{"formula": "amorphous InGaZnO4 with a low mass density of 4.75 g cm⁻³", "case": "H atom (neighbours Ga at 1.60 Å (which has 3 O), In at 2.23 Å (4 O); nearest O at 2.79 and 2.89 Å) at an O vacancy holding one H (charge -1; as H on metal; the missing O was bonded to 2 In and 1 Ga; nearest metals Ga at 1.8 Å, In at 2.2 Å, Zn at 2.7 Å, Ga at 3.0 Å and In at 3.2 Å)", "xc": "HSE06 on r2SCAN geometries", "remark": "such values missed their lab check, which had only other elements; a learned potential made the glass; it may ionize in a larger cell; metals trap two of the electrons, and in HSE06 such forms are almost never as stable as charge +1", "²H C_Q [MHz]": 0.077, "quadrupolar asymmetry parameter ηQ": 0.11}